AgTeF<sub>6</sub> [Fm-3m] by r²SCAN -> density of states within about 0.2 eV of the Fermi level 0.175 states/eV per atom
MoTa<sub>5</sub>Ti<sub>2</sub> [I4/mmm] by PET-OMAD-S (machine-learned potential) -> elastic constant C44 29.23 GPa, Poisson's ratio (Hill average) 0.421, longitudinal speed of sound in a polycrystal 3.846 km/s, transverse speed of sound in a polycrystal 1.418 km/s, elastic Debye temperature 186.8 K
Al<sub>4</sub>ZnRu<sub>3</sub> [Pmmm] by GGA-PBEsol -> computed band gap 0.00 eV
In<sub>4</sub>MgAgLa [P4/mmm] by HSE12s (remark: without LO-TO splitting) -> highest zone-center phonon 195 cm-1
CGe<sub>2</sub>Pb<sub>3</sub>Si<sub>2</sub> [Cm] by HISS -> computed band gap 0.00 eV
BaCd2N2 [P-3m1] by SCAN -> volume 17.9 Å³/atom
WGe2 [I4/mmm] by r2SCAN+SOC -> volume 15.1 Å³/atom
AlCu<sub>2</sub>Ni [I4/mmm] by HSE06 -> computed band gap 0.00 eV
MoLa<sub>6</sub>O<sub>12</sub> [R-3] by GGA-PBEsol -> lowest optical phonon at the zone centre (negative if imaginary) 83.98 cm⁻¹, mean electronic relative permittivity 5.049, long-wavelength refractive index (mean over directions) 2.247, birefringence (extraordinary less ordinary index) -0.080
Pd<sub>4</sub>La<sub>2</sub>MgLi<sub>3</sub> [C222] by GGA-PBEsol -> bulk modulus 59 GPa
Li<sub>4</sub>Cs<sub>4</sub>Te<sub>3</sub>Se [I4mm] by GGA-PBEsol -> elastic constant C13 11.14 GPa, elastic constant C33 26.15 GPa, elastic constant C44 7.18 GPa, Poisson's ratio (Hill average) 0.252, longitudinal speed of sound in a polycrystal 2.659 km/s, transverse speed of sound in a polycrystal 1.531 km/s
Nb<sub>2</sub>Hf<sub>3</sub>Sc [P-62m] by HSE06 -> density of states within about 0.2 eV of the Fermi level 0.900 states/eV per atom
Be<sub>2</sub>SbN<sub>3</sub> [Cmc2<sub>1</sub>], under 10 GPa pressure by r²SCAN (remark: without LO-TO splitting) -> highest zone-center phonon 816 cm-1
NbMoRhAl [P4mm] by LAK (remark: doubtful: it includes the strain energy of another functional's geometry) -> formation energy -0.39 eV/atom
BaTa2O6 [P-31m], -0.8% biaxial strain in the (0001) plane by r²SCAN -> energy relative to the unstrained cell 1.966 meV/atom, mean in-plane stress, positive in tension -2.355 GPa
Mo<sub>3</sub>Ru<sub>3</sub>N<sub>4</sub> [P4mm], lattice fixed to that of Nb<sub>3</sub>Mo<sub>3</sub>N<sub>4</sub> by HSE06 -> computed band gap 0.00 eV
ordered InP<sub>0.4</sub>Sb<sub>0.6</sub> [I-4m2] by r2SCAN+D3(BJ)-ATM (remark: doubtful: the gap is so narrow that the bands may be crossed or inverted) -> computed band gap 0.10 eV
Co<sub>2</sub>MnGe [Fm-3m], ε_[111] = +0.8%, uniaxial by r²SCAN -> lattice constant a 5.694 Å, density 8.832 g/cm³, mean distance to the nearest neighbour 2.460 Å, shortest distance from Mn to its first shell of neighbours 2.461 Å, longest distance from Mn to its first shell of neighbours 2.479 Å, mean transverse strain -0.175 % [experimental value: unstrained Co2MnGe (Heusler, Fm-3m): a = 5.743 Å]
ordered Al<sub>0.25</sub>Ga<sub>0.75</sub>O [P1] by GGA-PBEsol -> bulk modulus 80 GPa
Hf4AuC2P [P-6m2] by HSE06 -> density of states within about 0.2 eV of the Fermi level 0.340 states/eV per atom
TiAuAl [P-62m] by r²SCAN -> density of states within about 0.2 eV of the Fermi level 0.845 states/eV per atom
KTlCd2F4Cl2 [I4mm], at 1 GPa by LDA -> computed band gap 1.90 eV
ordered In<sub>0.5</sub>Al<sub>0.5</sub>N [P3m1] by PBEsol on HSE06 bands with spin–orbit coupling -> electron mobility at 300 K (mean over directions) 835.6 cm²/(V s), electron mobility at 300 K (in the basal plane) 863.8 cm²/(V s), electron mobility at 300 K (along c) 779.3 cm²/(V s), electron mobility at 300 K (along the stress) 779.3 cm²/(V s), electron mobility at 300 K (across the stress, on average) 863.8 cm²/(V s), hole mobility at 300 K (mean over directions) 32.63 cm²/(V s)
ordered Mg<sub>0.75</sub>Cd<sub>0.25</sub>B<sub>2</sub> [P6/mmm] by HSE06 -> density of states within about 0.4 eV of the Fermi level 0.171 states/eV per atom, highest zone-centre vibration of the computed cell 792.6 cm⁻¹, energy of mixing from MgB2 and CdB2 in the P6/mmm structure 4.831 meV/atom
LaPbO<sub>2</sub>F [P2<sub>1</sub>/m] by r²SCAN -> transverse speed of sound in a polycrystal 1.789 km/s, elastic Debye temperature 219.6 K
TiTaWGa [F-43m] by GGA-PBEsol -> lowest optical phonon at the zone centre (negative if imaginary) 147.0 cm⁻¹
Al<sub>2</sub>In<sub>3</sub>P<sub>2</sub>As<sub>3</sub> [R3m] by optB88-vdW -> electron effective mass 0.03 m_e
AlYN<sub>2</sub> [P3m1], ε_[1-100] = +3%, uniaxial by HSE06 -> computed smallest direct gap 3.368 eV
InCu<sub>3</sub>Zr<sub>4</sub> [P4/mmm] by SevenNet-0 (machine-learned potential) -> formation energy -0.12 eV/atom
GaAlS2 [P-6m2] by DD-RSH-CAM -> computed smallest direct gap 3.753 eV
LaPbSbO6 [P312] by evGW0@PBEsol -> computed smallest direct gap 3.955 eV
CuAu-ordered copper indium sulfide [P-4m2], biaxial ε<sub>∥</sub> = +1%, (100) plane by r²SCAN -> computed band gap 0.26 eV [experimental value: unstrained CuInS2 (chalcopyrite, I-42d): band gap = 1.53 eV (300 K)]